crystal & space group & expt. & method & result \\
\hline
rhombohedral Sb₂Te₃ & - & density 6.44 g/cm³ (298 K), cohesive energy 2.53 eV per atom (heats of formation) & r2SCAN+rVV10 & density 6.33 g/cm³; cohesive energy per atom 2.75 eV/atom \\
Ba3CrO6 & R-3 & - & r²SCAN & density 5.35 g/cm³; E_compound − E_competing phases 250 meV/atom; cohesive energy per atom 5.07 eV/atom \\
K3FeO3 & C2/m & - & r2SCAN+U & density 2.94 g/cm³; E_compound − E_competing phases 10 meV/atom \\
PdAs₂ & Pa3̄, #205 & density 7.94 g/cm³ (pyrite, 298 K) & r2SCAN+rVV10 & density 7.86 g/cm³; E_compound − E_competing phases -111 meV/atom; cohesive energy per atom 3.88 eV/atom; electronic density of states at the Fermi level N(EF) 0.14 per eV per atom \\
CaIrO3-type Al2O3 & Cmcm & Al2O3 (corundum, R-3c): cohesive energy 731 kcal/mol; Al2O3 (phase not stated): density 4 g/cm³ (fibre) & r²SCAN & density 4.14 g/cm³; E_compound − E_competing phases 294 meV/atom; cohesive energy per atom 6.16 eV/atom \\
TbCoGa & Pnma, #62 & - & r²SCAN & density 9.02 g/cm³; E_compound − E_competing phases 99 meV/atom; electronic density of states at the Fermi level N(EF) 0.55 per eV per atom \\
LiCuTe & F-43m & - & r²SCAN & density 5.48 g/cm³; cohesive energy per atom 3.14 eV/atom \\
melilite-type Ca₂BeSi₂O₇ & - & density 3.03 g/cm³ (gugiaite) & r²SCAN & density 3.12 g/cm³; E_compound − E_competing phases -11 meV/atom; cohesive energy per atom 6.34 eV/atom \\
FeRh₁₀B₃ & Fm3̄m, #225 & - & r²SCAN & density 10.55 g/cm³; E_compound − E_competing phases 55 meV/atom; cohesive energy per atom 5.73 eV/atom; electronic density of states at the Fermi level N(EF) 0.73 per eV per atom \\
Ca₃P₄ & Fdd2, #43 & - & r2SCAN+rVV10 & density 2.62 g/cm³; E_compound − E_competing phases 20 meV/atom; cohesive energy per atom 4.12 eV/atom \\
ZnSnAsP & Cc, #9 & - & r2SCAN+rVV10 & density 5.10 g/cm³; E_compound − E_competing phases 2 meV/atom; cohesive energy per atom 3.19 eV/atom \\
La₂CCl & R3̄m, #166 & - & r²SCAN & density 5.70 g/cm³; E_compound − E_competing phases -39 meV/atom; cohesive energy per atom 5.46 eV/atom; electronic density of states at the Fermi level N(EF) 0.41 per eV per atom \\
TiVN & Pmn2₁, #31 & - & r²SCAN & density 5.59 g/cm³; E_compound − E_competing phases 84 meV/atom; cohesive energy per atom 5.98 eV/atom; electronic density of states at the Fermi level N(EF) 0.39 per eV per atom \\
La₃Mn₂S₆Cl & P2₁, #4 & - & r²SCAN & density 4.35 g/cm³; E_compound − E_competing phases 77 meV/atom; cohesive energy per atom 5.11 eV/atom \\
β-SrCN₂ & R3̄m, #166 & - & r²SCAN & density 3.08 g/cm³; E_compound − E_competing phases -415 meV/atom; cohesive energy per atom 5.73 eV/atom \\
ThCo₂Ni₃ & Cmmm, #65 & - & r²SCAN & density 10.45 g/cm³; E_compound − E_competing phases 18 meV/atom; cohesive energy per atom 5.13 eV/atom; electronic density of states at the Fermi level N(EF) 0.81 per eV per atom \\
BiSc(BO₃)₂ & R3̄, #148 & - & r2SCAN+rVV10 & density 5.46 g/cm³; E_compound − E_competing phases 3 meV/atom; cohesive energy per atom 6.33 eV/atom \\
orthorhombic Li₃VF₆ & - & - & r2SCAN+U & density 3.07 g/cm³; E_compound − E_competing phases -1 meV/atom \\
MgAl & I4₁/amd, #141 & - & r²SCAN & density 2.25 g/cm³; E_compound − E_competing phases 49 meV/atom; cohesive energy per atom 2.62 eV/atom; electronic density of states at the Fermi level N(EF) 0.39 per eV per atom \\
W3MnB3 & Cmcm & - & r²SCAN & density 14.51 g/cm³; E_compound − E_competing phases 34 meV/atom; cohesive energy per atom 6.91 eV/atom; electronic density of states at the Fermi level N(EF) 0.41 per eV per atom \\
BaCu₃O₄ & Cmmm, #65 & - & r²SCAN & density 5.44 g/cm³; E_compound − E_competing phases 12 meV/atom; cohesive energy per atom 4.43 eV/atom \\
Fe₇Ti₅O₁₈ & P1, #1 & - & r2SCAN+U & density 4.82 g/cm³; E_compound − E_competing phases 7 meV/atom \\
Y₃Fe₄Al₂ & P1̄, #2 & - & r²SCAN & density 5.60 g/cm³; E_compound − E_competing phases 54 meV/atom; cohesive energy per atom 4.41 eV/atom; electronic density of states at the Fermi level N(EF) 0.68 per eV per atom \\
ZnAl₂Se₂S₂ & Imma, #74 & - & r²SCAN & density 4.15 g/cm³; E_compound − E_competing phases 37 meV/atom; cohesive energy per atom 3.86 eV/atom \\